DFT results

Q: What does HSE06 give for substitutional antimony on the aluminum site in ordered Sc₀.₁₂₅Al₀.₈₇₅N (Cm, #8) (ordered-alloy cell, site 2a, N coordination number 4, mean interatomic distance to these N atoms 1.91 Å)?
A: The shortest Sb–N bond length, q = +2 is 1.96 Å, the off-centre displacement of the Sb atom at charge +2 is 0.03 Å, the shortest Sb–N bond length, q = 0 is 2.05 Å, the off-centre displacement of the Sb atom at charge 0 is 0.06 Å, the shortest Sb–N bond length, q = -1 is 2.18 Å and the off-centre displacement of the Sb atom at charge -1 is 0.22 Å.

Task: estimate the r2SCAN result for Sb on Al's site in GaAl7N8 (Cm) (an ordered alloy, on the 4b site with 4 N neighbours at a mean 1.89 Å).
Answer: shortest Sb–N bond length, q = +2 1.97 Å, off-centre displacement of the Sb atom at charge +2 0.01 Å, shortest Sb–N bond length, q = 0 2.07 Å, off-centre displacement of the Sb atom at charge 0 0.08 Å, shortest Sb–N bond length, q = -1 2.11 Å and off-centre displacement of the Sb atom at charge -1 0.27 Å